An O atom (bonded to 2 Ga and 1 Zn at 1.81 to 2.04 Å) in amorphous mixed oxide of indium, gallium and zinc in the atomic proportions 1:3:6 (undefected host, quenched structure no. 7) was studied in r²SCAN with semicore states (remark: such values missed their lab check; a learned potential made the glass; the sign means little, as η is near 1), where its quadrupole coupling C_Q of ¹⁷O equals 4.48 MHz.
An O atom (of a hydroxyl; neighbours Ga at 1.91 Å (which has 5 O), Zn at 2.07 Å (5 O); H at 0.971 Å; 0.97 Å from the defect) at interstitial H (charge +1; as a hydroxyl; nearest metals Ga at 2.3 Å, Ga at 2.4 Å, Zn at 2.5 Å, Zn at 2.9 Å and Ga at 3.1 Å) in amorphous In-Ga-Zn oxide (In:Ga:Zn = 1:3:2) was studied in LAK on r²SCAN geometries (remark: such values missed their lab check; a learned potential made the glass; includes a lasting rearrangement of the glass), where its quadrupole coupling C_Q of ¹⁷O equals -6.76 MHz and its field-gradient asymmetry η equals 0.66.
Within HSE06 on r²SCAN geometries, an O atom (neighbours Ga at 1.80 Å (which has 4 O), Ga at 1.89 Å (3 O), Zn at 1.94 Å (4 O); 3.0 Å from the defect) at an O vacancy (charge 0; the missing O was bonded to 1 In, 1 Ga and 1 Zn; nearest metals Zn at 1.5 Å, Ga at 1.7 Å, In at 2.5 Å, In at 3.1 Å and Ga at 3.4 Å) in amorphous mixed oxide of indium, gallium and zinc in the atomic proportions 3:2:1 (remark: such values missed their lab check; a learned potential made the glass) is found to have a quadrupole coupling C_Q of ¹⁷O of 5.34 MHz and a field-gradient asymmetry η of 0.34.
Within LAK on r²SCAN geometries, an O atom (bonded to 2 In and 2 Zn at 2.01 to 2.34 Å) in amorphous InZnO_x (In/Zn = 1/2) (undefected host, quenched structure no. 5) (remark: such values missed their lab check; a learned potential made the glass) is found to have a quadrupole coupling C_Q of ¹⁷O of -3.52 MHz.
Within LAK on r²SCAN geometries, an O atom (bonded to 2 In and 2 Zn; 3.61 Å from the defect) at interstitial H (charge -1; as a hydroxyl; nearest metals Ga at 2.3 Å, Ga at 2.4 Å, In at 2.7 Å, In at 2.8 Å and In at 3.0 Å) in amorphous mixed oxide of indium, gallium and zinc in the atomic proportions 2:3:1 (remark: such values missed their lab check; a learned potential made the glass; metals trap two of the electrons, and in HSE06 such forms are almost never as stable as charge +1; includes a lasting rearrangement of the glass) is found to have a quadrupole coupling C_Q of ¹⁷O of -2.42 MHz.
Within HSE06 on r²SCAN geometries, an O atom (bonded to 2 Ga and 1 Zn; 3.06 Å from the defect) at an O vacancy holding one H (charge +1; as H on metal; the missing O was bonded to 2 Ga and 1 Zn; nearest metals Ga at 1.8 Å, Zn at 2.1 Å, Ga at 2.8 Å, Zn at 2.9 Å and Ga at 3.2 Å) in amorphous Ga-Zn oxide (Ga:Zn = 1:1) (remark: such values missed their lab check; a learned potential made the glass) is found to have a quadrupole coupling C_Q of ¹⁷O of 6.18 MHz.
An O atom (bonded to 2 In and 2 Zn; 3.05 Å from the defect) at an O vacancy (charge 0; the missing O was bonded to 3 In and 1 Zn; nearest metals In at 1.8 Å, Zn at 2.1 Å, In at 2.3 Å, In at 2.3 Å and Ga at 3.3 Å) in amorphous mixed oxide of indium, gallium and zinc in the atomic proportions 2:1:1 was studied in r2SCAN meta-GGA (remark: such values missed their lab check; a learned potential made the glass; the sign means little, as η is near 1), where its quadrupole coupling C_Q of ¹⁷O equals -2.19 MHz and its field-gradient asymmetry η equals 0.98.
An O atom (bonded to 3 Ga; 3.61 Å from the defect) (the lower in coupling of 2 such) at interstitial H (charge -1; as a hydroxyl; nearest metals Ga at 2.3 Å, Ga at 2.5 Å, Ga at 2.7 Å, Ga at 2.8 Å and Ga at 3.0 Å) in Ga₂O₃ (amorphous) was studied in LAK on r²SCAN geometries (remark: such values missed their lab check; a learned potential made the glass; metals trap two of the electrons; includes a lasting rearrangement of the glass), where its quadrupole coupling C_Q of ¹⁷O equals 4.28 MHz.